Relaxed structures from a DFT study of an O vacancy near the interface of HfO2/SiO2 on Si0.5Ge0.5(001) strained to Si

They can include metastable forms and reference structures, such as a clean host or a free molecule. Learned potentials proposed many of the starting structures, and made any amorphous part.

A reaction's end (Ge40H6Hf33O130Si82), relaxed in HSE06:
291
Lattice="10.8885 0 0 0 10.8885 0 1.0953 -0.3708 38.3968" pbc="T T T"
O 2.859 2.69 0.023
O 8.325 8.073 0.08
Si 4.036 3.808 0.182
Si 1.972 7.013 0.249
Si 9.467 9.223 0.164
Si 4.041 9.392 0.248
Si 1.604 1.688 0.279
Si 7.481 1.761 0.447
Si 7.218 6.925 0.363
Si 9.112 3.561 0.464
Si 2.836 0.043 1.51
Si 0.207 8.056 1.454
Ge 5.604 8.174 1.549
Si 8.472 -0.009 1.582
Si 5.645 2.697 1.563
Si 3.021 5.437 1.582
Ge 0.074 2.738 1.687
Si 8.307 5.36 1.695
Si 4.256 1.325 2.926
Si 9.767 6.733 2.946
Ge 1.547 9.461 2.898
Ge 1.554 4.14 2.987
Ge 4.319 6.78 3.04
Ge 7.019 9.547 2.959
Ge 9.754 1.257 3.122
Ge 6.932 4.034 3.08
Si 2.917 2.686 4.315
Si 8.39 8.109 4.303
Si 5.584 -0.034 4.356
Si 8.362 2.676 4.429
Si 0.17 5.43 4.417
Si 2.927 8.166 4.367
Ge 5.633 5.425 4.512
Ge 0.26 10.775 4.468
Ge 1.621 1.348 5.817
Ge 6.983 1.295 5.77
Ge 4.19 4.027 5.814
Si 9.727 4.035 5.8
Ge 1.575 6.784 5.766
Ge 7.074 6.814 5.835
Ge 9.678 9.434 5.805
Si 4.279 9.491 5.785
Si 2.964 -0.045 7.203
Si 8.358 -0.039 7.181
Ge 5.619 2.671 7.195
Si 11.062 2.67 7.194
Si 2.902 5.441 7.204
Si 8.402 5.386 7.205
Si 5.622 8.137 7.196
Ge 11.077 8.091 7.227
Si 9.705 1.299 8.572
Ge 1.56 4.047 8.58
Ge 7.008 4.045 8.607
Si 4.282 6.755 8.583
Ge 1.575 9.495 8.605
Ge 7.032 9.476 8.593
Ge 4.28 1.315 8.651
Ge 9.709 6.727 8.668
Si 11.014 -0.078 9.964
Si 8.355 2.63 9.976
Si 2.949 2.746 10.001
Si 5.601 5.387 9.986
Si 2.954 8.11 9.974
Si 8.373 8.136 10.038
Ge 5.699 -0.04 10.052
Ge 11.086 5.351 10.084
Ge 1.546 1.312 11.245
Si 4.312 4.05 11.442
Ge 9.633 3.968 11.445
Ge 6.982 6.736 11.375
Ge 1.605 6.784 11.425
Ge 4.295 9.463 11.408
Si 9.708 9.482 11.444
Ge 7.068 1.324 11.52
Si 2.927 0.038 12.652
Ge 11.041 2.518 12.766
Si 2.978 5.427 12.813
Si 8.306 5.396 12.812
Si 11.081 8.132 12.796
Si 8.393 -0.11 12.935
Si 5.63 2.678 12.871
Ge 5.668 8.104 12.872
Ge 1.563 3.983 14.023
Ge 1.629 9.559 14.044
Si 9.708 6.758 14.13
Si 4.25 1.262 14.162
Ge 6.984 4.032 14.306
Ge 4.221 6.805 14.335
Ge 9.824 1.122 14.39
Ge 7.038 9.45 14.415
Si 10.904 5.162 15.321
Si 2.647 2.436 15.416
Si 8.73 2.899 15.504
Si 3.322 8.731 15.483
Si 5.091 10.374 15.47
Si 5.849 5.71 15.611
Si 0.652 0.003 15.745
Si 8.25 7.776 15.696
O 9.818 4.059 15.93
O 1.633 1.304 16.016
O 7.077 6.698 16.002
H 0.754 5.824 16.415
O 3.091 3.294 16.729
H 5.344 -0.059 16.868
O 8.154 2.226 16.891
O 5.106 5.473 17.039
O 2.583 8.702 16.975
O 8.89 8.046 17.179
H 8.966 0.549 17.525
Si 1.317 9.532 17.645
O 9.583 -0.061 17.941
O 6.462 3.647 18.218
Si 2.6 3.443 18.263
O 10.14 6.03 18.326
O 11.206 8.439 18.317
Si 7.852 2.85 18.359
O 1.078 4.042 18.356
Si 5.297 4.741 18.449
Si 9.826 7.617 18.432
O 9.22 3.619 18.784
H 9.545 0.129 18.883
O 3.809 4.308 18.939
O 1.93 10.396 18.891
O 2.688 2.006 18.961
Si 10.539 4.591 18.952
O 7.462 1.659 19.358
O 5.933 5.656 19.622
Si 2.052 0.821 19.825
O 9.083 7.87 19.889
O 11.439 1.324 20.223
O 6.648 10.197 20.309
O 10.755 4.772 20.531
Si 7.512 0.658 20.61
O 9.118 0.351 20.762
Si 6.391 5.26 21.127
O 2.899 0.6 21.181
Si 10.391 1.107 21.402
O 7.836 4.606 21.39
Si 9.223 8.062 21.497
Hf 6.005 8.875 21.611
O 5.294 4.226 21.757
O 6.385 6.731 21.828
O 10.385 9.008 21.918
O 7.085 1.3 22.009
O 3.264 5.823 21.99
Hf 9.732 4.539 22.136
O 10.037 2.485 22.24
O 4.169 8.295 22.207
O 9.323 6.644 22.342
O 7.872 8.633 22.312
O 2.876 3.202 22.487
Si 3.902 4.432 22.513
O 1.575 7.764 22.477
O 11.021 0.336 22.675
Si 3.035 7.251 22.695
O 5.428 10.322 22.91
Hf 3.148 1.089 23.085
O 11.298 4.868 23.467
Hf 0.71 9.291 23.453
Hf 7.599 6.702 23.632
O 2.603 10.02 23.61
Hf 6.589 0.901 23.886
O 4.898 1.987 23.913
O 1.598 1.874 24.031
O 6.494 5.076 24.139
O 3.855 4.664 24.166
O 8.874 4.931 24.25
Hf 10.447 1.599 24.296
O 8.422 2.038 24.349
O 3.369 7.271 24.367
O 5.903 7.668 24.369
Hf 1.862 3.884 24.494
Hf 4.457 9.249 24.456
O 11.481 7.88 24.984
O 10.662 -0.227 25.067
Hf 10.446 6.084 25.054
O 8.75 7.494 25.098
O 6.239 10.198 25.232
Hf 7.517 3.67 25.336
Hf 5.065 5.973 25.308
O 3.733 0.372 25.403
O 11.027 3.123 25.584
O 1.398 5.535 25.776
O 6.588 1.729 25.866
Hf 4.552 2.233 26.044
O 2.73 3.056 26.209
O 5.603 4.059 26.24
Hf 2.178 7.362 26.335
O 3.732 8.817 26.355
O 6.725 6.306 26.648
O 3.777 6.072 26.828
O 9.804 6.037 26.926
O 8.63 9.809 26.851
Hf 6.841 -0.213 27.096
Hf 8.324 7.621 27.104
Hf 10.55 10.468 27.118
O 1.483 0.815 27.183
O 8.008 3.794 27.231
O 1.303 9.16 27.202
Hf 3.042 10.508 27.246
O 9.956 1.499 27.363
Hf 0.961 2.752 27.484
O 4.718 0.929 27.679
O 6.537 8.847 27.889
Hf 6.534 4.954 28.216
O 9.995 7.967 28.348
O 1.965 6.937 28.391
O 7.291 1.174 28.51
O 10.41 3.953 28.524
O 2.27 3.816 28.64
Hf 8.898 2.536 28.705
O 4.937 3.702 28.773
Hf 3.397 5.505 28.811
O 8.045 6.209 28.868
Hf 9.976 5.894 29.073
O 5.24 6.422 29.166
O 2.792 9.75 29.207
O 10.647 10.362 29.194
Hf 0.852 8.542 29.306
Hf 5.625 1.918 29.526
O 0.948 1.902 29.681
O 7.323 3.499 29.733
Hf 5.801 8.354 29.72
O 5.439 10.503 29.965
O 3.763 1.534 30.221
O 11.089 6.962 30.436
Hf 2.388 2.997 30.523
O 9.294 1.9 30.589
O 2.931 5.129 30.695
O 7.407 8.222 30.707
Hf 3.65 10.392 30.849
Hf 10.921 0.514 30.908
O 9.568 4.67 31.084
O 4.447 8.504 31.221
O 0.914 9.38 31.214
O 5.882 2.523 31.569
Hf 7.957 3.262 31.726
O 1.975 0.865 31.92
O 1.096 3.71 31.979
Si 10.614 4.511 32.294
Si 7.743 8.424 32.271
O 3.54 3.407 32.385
O 7.107 4.941 32.42
O 9.202 7.864 32.531
Hf 11.189 7.884 32.477
O 9.908 0.12 32.597
O 2.429 7.234 32.584
O 7.495 9.971 32.635
Si 4.857 2.618 32.84
Hf 2.547 5.207 32.778
O 11.272 5.828 32.938
O 7.84 1.723 32.953
O 3.244 9.856 33.017
O 6.541 7.609 33.094
Si 8.439 0.265 33.245
O 4.278 1.134 33.191
Si 2.771 0.488 33.309
O 4.766 5.972 33.269
Hf 4.088 7.97 33.291
O 9.818 3.586 33.399
Si 6.413 5.958 33.428
O 5.45 3.317 34.186
O 11.21 8.715 34.277
O 1.947 0.784 34.625
O 2.478 5.212 34.735
O 7.217 5.852 34.842
O 8.295 0.07 34.864
Si 10.022 3.425 35.061
O 3.454 7.622 35.144
O 11.543 2.871 35.418
O 8.827 2.497 35.582
O 9.669 4.902 35.593
O 9.294 7.449 35.592
O 3.514 2.519 35.665
Si 5.138 2.78 35.711
Si 10.787 8.125 35.709
O 6.229 1.559 35.825
Si 1.986 1.936 35.774
Si 8.521 6.044 35.803
Si 2.483 6.454 35.764
Si 7.84 1.237 35.88
O 11.866 6.975 36.053
O 5.468 3.754 36.977
O 10.842 9.184 36.97
O 1.906 1.212 37.219
O 2.9 5.87 37.223
O 7.912 5.937 37.301
O 8.158 0.77 37.381
H 5.742 9.568 37.402
H 10.669 3.601 37.522
O 4.011 7.91 38.235

A reaction's end (Ge40H6Hf33O130Si82), relaxed in HSE06:
291
Lattice="10.8885 0 0 0 10.8885 0 1.0953 -0.3708 38.3968" pbc="T T T"
O 2.818 2.74 0.027
O 8.277 8.13 0.07
Si 4.004 3.849 0.179
Si 1.935 7.053 0.248
Si 9.434 9.265 0.15
Si 3.987 9.445 0.237
Si 1.569 1.731 0.28
Si 7.446 1.805 0.444
Si 7.182 6.97 0.35
Si 9.066 3.616 0.453
Si 0.164 8.097 1.449
Si 2.791 0.091 1.515
Ge 5.558 8.225 1.524
Si 8.438 0.038 1.572
Si 5.605 2.74 1.561
Si 2.988 5.484 1.578
Ge 10.92 2.797 1.667
Si 8.262 5.412 1.694
Si 4.206 1.379 2.925
Si 9.715 6.79 2.945
Ge 1.49 9.515 2.896
Ge 6.967 9.602 2.941
Ge 1.503 4.199 2.975
Ge 4.273 6.844 3.027
Ge 9.704 1.326 3.102
Ge 6.879 4.092 3.075
Si 5.533 0.02 4.348
Si 2.859 2.745 4.305
Si 8.331 8.17 4.294
Si 8.312 2.736 4.417
Si 11.008 5.487 4.41
Si 2.877 8.222 4.358
Ge 0.198 -0.042 4.45
Ge 5.578 5.489 4.501
Ge 1.551 1.416 5.806
Ge 6.928 1.359 5.756
Ge 4.126 4.096 5.796
Si 9.668 4.101 5.791
Ge 1.521 6.844 5.758
Ge 7.01 6.883 5.827
Ge 9.607 9.52 5.785
Si 4.219 9.552 5.778
Si 2.89 0.022 7.182
Si 8.28 0.025 7.184
Ge 5.563 2.745 7.167
Si 10.994 2.738 7.192
Si 2.84 5.497 7.203
Si 8.341 5.457 7.19
Si 5.555 8.2 7.197
Ge 11.025 8.189 7.185
Ge 4.202 1.396 8.604
Si 9.628 1.37 8.565
Ge 1.489 4.114 8.587
Ge 6.935 4.123 8.588
Si 4.211 6.818 8.583
Ge 9.641 6.85 8.606
Ge 1.513 9.566 8.602
Ge 6.939 9.553 8.608
Ge 5.555 0.034 10.04
Si 10.938 -0.009 9.952
Si 8.263 2.703 9.958
Si 2.896 2.802 9.992
Si 5.535 5.459 9.988
Ge 11.022 5.508 10.018
Si 2.887 8.176 9.978
Si 8.307 8.209 10.026
Ge 1.506 1.345 11.228
Ge 9.543 4.148 11.318
Si 4.237 4.126 11.443
Ge 6.914 6.821 11.375
Ge 1.53 6.88 11.445
Ge 4.198 9.519 11.45
Si 9.631 9.555 11.437
Ge 6.917 1.405 11.475
Ge 11.033 2.78 12.543
Si 2.768 0.019 12.73
Si 8.242 -0.029 12.845
Si 2.937 5.531 12.819
Si 8.219 5.459 12.802
Si 10.995 8.216 12.832
Si 5.515 2.743 12.896
Ge 5.652 8.206 12.902
Ge 9.66 1.461 13.957
Ge 1.52 4.077 14
Si 9.621 6.811 14.124
Si 4.128 1.274 14.155
Ge 6.874 4.131 14.323
Ge 1.458 9.593 14.258
Ge 4.194 6.902 14.351
Ge 7.024 9.541 14.488
Si 10.846 5.229 15.295
Si 11.077 0.347 15.408
Si 2.497 2.435 15.368
Si 8.66 2.998 15.419
Si 5.022 10.442 15.505
Si 3.285 8.75 15.598
Si 5.808 5.801 15.671
Si 8.258 7.819 15.779
O 1.316 1.436 15.911
O 9.757 4.127 15.895
O 7.014 6.813 16.101
H 0.711 5.872 16.391
O 10.07 -0.129 16.618
H 9.32 0.466 16.743
O 3.058 3.173 16.702
O 8.265 2.145 16.782
H 5.258 0.052 16.891
O 5.112 5.389 17.082
O 9.023 7.978 17.233
O 2.815 8.446 17.173
H 1.213 10.293 17.178
Si 1.677 9.238 18.047
O 6.578 3.535 18.128
Si 7.952 2.701 18.284
Si 2.655 3.218 18.264
O 10.212 5.888 18.335
O 1.161 3.872 18.423
Si 5.369 4.565 18.437
Si 9.938 7.478 18.484
O 11.364 8.246 18.49
O 2.731 1.716 18.847
O 9.313 3.46 18.759
O 3.917 4.017 18.93
Si 10.611 4.445 18.967
O 7.55 1.504 19.268
O 2.302 10.009 19.337
O 5.98 5.466 19.633
Si 2.246 0.636 19.938
O 9.16 7.739 19.914
O 0.71 1.089 20.246
O 6.745 10.085 20.293
O 10.795 4.663 20.544
Si 7.614 0.554 20.569
O 9.206 0.256 20.757
Si 6.443 5.147 21.15
O 3.122 0.658 21.277
Si 10.489 0.979 21.388
O 7.89 4.505 21.431
Si 9.301 7.963 21.517
Hf 6.083 8.796 21.611
O 5.348 4.131 21.813
O 6.44 6.639 21.811
O 10.451 8.924 21.934
O 7.154 1.215 21.959
O 3.347 5.763 22.012
O 10.143 2.384 22.203
Hf 9.79 4.433 22.158
O 4.24 8.239 22.223
O 7.943 8.53 22.319
O 9.399 6.55 22.364
O 1.646 7.7 22.485
O 2.908 3.168 22.567
Si 3.962 4.373 22.567
O 11.097 0.248 22.699
Si 3.108 7.193 22.709
O 5.533 10.246 22.911
Hf 3.222 1.055 23.196
O 11.345 4.801 23.485
Hf 0.78 9.223 23.465
Hf 7.662 6.628 23.628
O 2.673 9.956 23.628
Hf 6.663 0.86 23.855
O 4.989 1.962 23.928
O 1.633 1.823 24.077
O 3.913 4.62 24.214
O 6.547 5.02 24.163
Hf 10.504 1.537 24.291
O 8.478 2.001 24.319
O 8.928 4.865 24.267
O 3.436 7.219 24.38
O 5.971 7.614 24.364
Hf 4.535 9.19 24.445
Hf 1.91 3.837 24.525
O 11.534 7.825 24.994
Hf 10.495 6.03 25.063
O 8.797 7.434 25.099
O 10.702 10.61 25.08
O 6.282 10.173 25.234
Hf 5.126 5.937 25.329
O 3.775 0.368 25.389
Hf 7.576 3.618 25.35
O 11.064 3.075 25.603
O 1.447 5.492 25.795
O 6.663 1.687 25.871
Hf 4.625 2.21 26.066
O 2.789 3.004 26.232
O 5.667 4.025 26.27
Hf 2.232 7.325 26.344
O 3.782 8.791 26.346
O 6.766 6.283 26.67
O 3.83 6.04 26.843
O 9.849 5.999 26.935
O 8.672 9.764 26.852
Hf 6.893 -0.238 27.094
Hf 8.371 7.584 27.106
Hf 10.591 10.425 27.128
O 1.519 0.774 27.189
O 8.058 3.763 27.247
O 1.352 9.124 27.202
Hf 3.086 10.479 27.234
O 9.989 1.455 27.381
Hf 0.999 2.711 27.497
O 4.767 0.891 27.679
O 6.564 8.831 27.896
Hf 6.578 4.922 28.232
O 10.049 7.939 28.343
O 2.014 6.906 28.399
O 7.327 1.142 28.526
O 10.452 3.918 28.537
Hf 8.938 2.503 28.716
O 2.304 3.788 28.651
O 4.974 3.672 28.785
Hf 3.444 5.469 28.822
O 8.093 6.182 28.876
Hf 10.022 5.862 29.078
O 5.283 6.394 29.183
O 2.839 9.725 29.197
O 10.686 10.328 29.206
Hf 0.901 8.513 29.309
Hf 5.66 1.881 29.544
O 0.979 1.87 29.686
O 7.358 3.468 29.744
Hf 5.824 8.337 29.72
O 5.467 10.495 29.991
O 3.788 1.515 30.225
O 11.127 6.942 30.442
Hf 2.411 2.974 30.533
O 9.331 1.878 30.605
O 2.956 5.109 30.704
O 7.433 8.216 30.703
Hf 10.95 0.488 30.916
Hf 3.667 10.374 30.851
O 9.595 4.658 31.079
O 4.465 8.487 31.222
O 0.966 9.362 31.217
O 5.905 2.507 31.581
Hf 7.986 3.246 31.733
O 2.002 0.854 31.926
O 1.115 3.695 31.986
Si 10.635 4.501 32.293
Si 7.767 8.406 32.268
O 3.556 3.39 32.391
O 7.124 4.925 32.417
O 9.224 7.843 32.523
Hf 11.213 7.871 32.475
O 9.931 0.094 32.606
O 2.449 7.221 32.588
O 7.52 9.95 32.649
Si 4.878 2.608 32.847
Hf 2.568 5.194 32.784
O 11.293 5.816 32.943
O 7.865 1.704 32.955
O 3.27 9.848 33.025
O 6.558 7.591 33.081
O 4.302 1.127 33.213
Si 8.462 0.246 33.253
Si 2.795 0.48 33.318
O 4.779 5.958 33.267
Hf 4.109 7.96 33.288
O 9.822 3.584 33.394
Si 6.426 5.943 33.42
O 5.461 3.325 34.188
O 11.219 8.719 34.268
O 1.958 0.781 34.625
O 2.487 5.214 34.742
O 7.224 5.846 34.836
O 8.303 0.07 34.874
Si 10.022 3.429 35.056
O 3.468 7.621 35.143
O 11.541 2.874 35.411
O 8.822 2.506 35.576
O 9.672 4.908 35.586
O 9.298 7.456 35.582
O 3.512 2.525 35.662
Si 5.135 2.79 35.711
Si 10.79 8.137 35.701
O 6.224 1.567 35.822
Si 1.985 1.941 35.767
Si 8.525 6.051 35.796
Si 2.487 6.463 35.762
Si 7.835 1.246 35.875
O 11.87 6.991 36.049
O 5.456 3.77 36.974
O 10.831 9.202 36.956
O 1.89 1.228 37.215
O 2.892 5.891 37.229
O 7.908 5.958 37.292
O 8.141 0.796 37.383
H 5.675 9.629 37.389
H 10.616 3.66 37.51
O 3.951 7.966 38.231

A reaction's end (Ge40H4Hf33O129Si82), relaxed in HSE06:
288
Lattice="10.8885 0 0 0 10.8885 0 1.0953 -0.3708 38.3968" pbc="T T T"
O 2.857 2.694 0.03
O 8.323 8.078 0.084
Si 4.033 3.813 0.182
Si 9.464 9.229 0.162
Si 1.601 1.692 0.282
Si 1.972 7.021 0.251
Si 4.041 9.401 0.253
Si 7.48 1.767 0.449
Si 7.215 6.93 0.364
Si 9.109 3.569 0.466
Si 2.834 0.051 1.517
Si 0.205 8.062 1.456
Si 8.472 -0.002 1.584
Si 5.643 2.704 1.565
Si 3.021 5.445 1.583
Ge 5.603 8.181 1.553
Ge 0.072 2.746 1.689
Si 8.304 5.368 1.699
Si 4.253 1.335 2.931
Ge 1.541 9.47 2.902
Ge 1.551 4.15 2.989
Si 9.763 6.743 2.95
Ge 4.315 6.789 3.043
Ge 7.017 9.556 2.962
Ge 9.751 1.267 3.124
Ge 6.927 4.043 3.084
Si 2.913 2.698 4.319
Si 8.386 8.12 4.308
Si 5.581 -0.024 4.36
Si 8.359 2.687 4.432
Si 0.167 5.44 4.42
Si 2.923 8.177 4.37
Ge 5.63 5.435 4.516
Ge 0.256 10.786 4.472
Ge 6.979 1.308 5.773
Ge 1.616 1.36 5.822
Ge 4.184 4.04 5.818
Si 9.723 4.048 5.803
Ge 1.57 6.796 5.769
Ge 7.069 6.827 5.84
Ge 9.671 9.448 5.811
Si 4.273 9.502 5.789
Si 2.958 -0.032 7.208
Si 8.351 -0.025 7.188
Ge 5.615 2.684 7.199
Si 11.057 2.684 7.199
Si 8.398 5.399 7.209
Si 2.898 5.456 7.21
Si 5.616 8.15 7.202
Ge 11.071 8.104 7.23
Si 9.697 1.315 8.578
Ge 1.554 4.064 8.585
Ge 7.002 4.06 8.611
Si 4.275 6.769 8.591
Ge 1.568 9.508 8.611
Ge 7.02 9.493 8.6
Ge 4.274 1.329 8.655
Ge 9.702 6.743 8.672
Si 11.006 -0.063 9.968
Si 8.347 2.647 9.983
Si 2.946 2.762 10.004
Si 5.596 5.402 9.993
Si 2.946 8.125 9.982
Si 8.364 8.152 10.041
Ge 5.685 -0.026 10.063
Ge 11.083 5.371 10.09
Ge 1.542 1.328 11.245
Ge 9.627 3.991 11.447
Si 4.306 4.066 11.448
Ge 1.599 6.803 11.438
Ge 6.975 6.756 11.382
Ge 4.28 9.478 11.425
Si 9.696 9.498 11.448
Ge 7.057 1.343 11.525
Si 2.911 0.058 12.667
Ge 11.037 2.538 12.758
Si 2.977 5.443 12.823
Si 8.304 5.421 12.817
Si 11.067 8.152 12.804
Si 8.376 -0.097 12.938
Si 5.622 2.697 12.882
Ge 5.659 8.117 12.886
Ge 1.555 3.999 14.023
Si 9.698 6.784 14.148
Ge 1.605 9.581 14.062
Si 4.239 1.28 14.174
Ge 6.986 4.056 14.304
Ge 9.802 1.155 14.374
Ge 4.218 6.815 14.357
Ge 7.021 9.472 14.429
Si 10.904 5.184 15.323
Si 2.634 2.454 15.422
Si 8.728 2.922 15.504
Si 3.299 8.743 15.488
Si 5.07 10.39 15.488
Si 5.862 5.721 15.625
Si 0.611 0.043 15.749
Si 8.241 7.81 15.716
O 9.82 4.079 15.928
O 1.619 1.323 16.027
O 7.078 6.722 16.03
H 0.763 5.84 16.414
O 3.081 3.316 16.729
H 5.322 -0.045 16.886
O 8.164 2.231 16.866
O 5.141 5.434 17.049
O 2.526 8.701 16.966
O 8.877 8.117 17.204
Si 1.297 9.546 17.668
Si 7.872 2.798 18.348
Si 2.597 3.461 18.267
O 6.458 3.577 18.256
O 10.132 6.047 18.314
O 1.076 4.064 18.356
O 11.152 8.503 18.361
Si 5.319 4.7 18.461
Si 9.8 7.625 18.455
O 9.22 3.619 18.77
O 3.814 4.31 18.943
Si 10.526 4.598 18.946
O 1.959 10.406 18.88
O 2.683 2.02 18.955
O 7.528 1.589 19.333
O 5.962 5.625 19.622
Si 2.059 0.831 19.821
O 9.059 7.853 19.909
O 11.436 1.309 20.197
O 6.669 10.145 20.295
O 10.739 4.785 20.523
Si 7.55 0.601 20.592
O 9.135 0.277 20.799
Si 6.402 5.232 21.132
O 2.908 0.601 21.171
Si 10.4 1.067 21.384
O 7.841 4.572 21.404
Si 9.219 8.043 21.518
Hf 6.013 8.847 21.611
O 5.296 4.204 21.755
O 6.395 6.705 21.83
O 10.386 8.981 21.937
O 7.085 1.26 21.979
O 3.267 5.802 21.991
Hf 9.737 4.51 22.137
O 10.049 2.455 22.22
O 4.175 8.27 22.2
O 9.322 6.619 22.349
O 7.872 8.61 22.336
O 2.875 3.186 22.485
Si 3.905 4.411 22.513
O 1.582 7.747 22.475
O 11.068 0.32 22.657
Si 3.041 7.231 22.695
O 5.431 10.299 22.902
Hf 3.151 1.071 23.079
O 11.301 4.845 23.466
Hf 0.722 9.275 23.454
Hf 7.603 6.679 23.639
O 2.619 10.001 23.606
Hf 6.596 0.884 23.86
O 4.901 1.966 23.9
O 1.611 1.857 24.04
O 6.497 5.052 24.143
O 3.861 4.641 24.167
Hf 10.459 1.583 24.275
O 8.43 2.022 24.333
O 8.88 4.911 24.253
O 3.375 7.252 24.366
O 5.906 7.647 24.371
Hf 1.868 3.867 24.495
Hf 4.467 9.233 24.455
O 11.488 7.864 24.984
O 10.666 -0.239 25.057
Hf 10.45 6.068 25.052
O 8.756 7.476 25.1
O 6.247 10.185 25.22
Hf 7.524 3.648 25.335
Hf 5.068 5.954 25.31
O 3.74 0.355 25.403
O 11.029 3.101 25.579
O 1.401 5.518 25.776
O 6.594 1.713 25.851
Hf 4.557 2.217 26.033
O 2.736 3.041 26.211
O 5.609 4.041 26.246
Hf 2.183 7.347 26.335
O 3.736 8.802 26.354
O 6.727 6.295 26.649
O 3.78 6.056 26.829
O 8.639 9.795 26.845
O 9.81 6.023 26.926
Hf 6.853 -0.222 27.082
Hf 8.329 7.607 27.103
Hf 10.558 10.458 27.112
O 1.488 0.802 27.182
O 8.012 3.779 27.231
O 1.308 9.148 27.2
Hf 3.049 10.496 27.243
O 9.961 1.486 27.366
Hf 0.964 2.739 27.48
O 4.722 0.924 27.675
O 6.54 8.844 27.886
Hf 6.537 4.942 28.216
O 10 7.953 28.347
O 1.968 6.925 28.39
O 7.292 1.164 28.503
O 10.414 3.94 28.524
O 2.27 3.806 28.641
Hf 8.901 2.523 28.704
O 4.938 3.699 28.783
Hf 3.403 5.492 28.813
O 8.05 6.196 28.867
Hf 9.982 5.881 29.071
O 5.244 6.417 29.165
O 2.797 9.738 29.206
O 10.65 10.35 29.19
Hf 0.856 8.531 29.304
Hf 5.626 1.906 29.523
O 0.95 1.89 29.683
O 7.325 3.486 29.733
Hf 5.802 8.35 29.716
O 5.439 10.499 29.968
O 3.763 1.526 30.221
O 11.092 6.953 30.436
Hf 2.388 2.988 30.523
O 9.294 1.887 30.589
O 2.929 5.122 30.697
O 7.409 8.219 30.705
Hf 3.648 10.385 30.849
Hf 10.922 0.502 30.906
O 9.571 4.658 31.085
O 4.451 8.498 31.222
O 0.918 9.372 31.211
O 5.883 2.512 31.57
Hf 7.957 3.252 31.724
O 1.976 0.857 31.922
O 1.098 3.701 31.983
Si 10.615 4.502 32.296
Si 7.745 8.417 32.269
O 3.542 3.401 32.385
O 7.108 4.931 32.422
O 9.203 7.856 32.528
Hf 11.19 7.876 32.474
O 9.91 0.111 32.598
O 2.431 7.226 32.584
O 7.498 9.962 32.641
Si 4.859 2.61 32.84
Hf 2.548 5.199 32.779
O 11.273 5.821 32.939
O 7.844 1.716 32.956
O 3.245 9.849 33.02
O 6.543 7.6 33.091
Si 8.442 0.257 33.247
O 4.279 1.128 33.196
Si 2.772 0.482 33.311
O 4.768 5.964 33.271
Hf 4.09 7.963 33.288
O 9.82 3.58 33.404
Si 6.414 5.95 33.428
O 5.451 3.312 34.186
O 11.21 8.709 34.275
O 1.949 0.78 34.628
O 2.478 5.211 34.738
O 7.218 5.847 34.843
O 8.297 0.067 34.868
Si 10.023 3.422 35.064
O 3.455 7.621 35.144
O 11.543 2.868 35.423
O 8.827 2.495 35.587
O 9.669 4.899 35.597
O 9.294 7.447 35.594
O 3.514 2.516 35.669
Si 5.138 2.778 35.712
Si 10.787 8.124 35.708
O 6.229 1.558 35.829
Si 1.987 1.933 35.776
Si 8.521 6.042 35.804
Si 2.484 6.455 35.765
Si 7.84 1.235 35.883
O 11.866 6.976 36.057
O 5.466 3.755 36.977
O 10.839 9.185 36.968
O 1.907 1.211 37.222
O 2.901 5.877 37.226
O 7.912 5.939 37.303
O 8.156 0.772 37.385
H 5.744 9.579 37.409
H 10.666 3.611 37.525
O 4.011 7.918 38.239
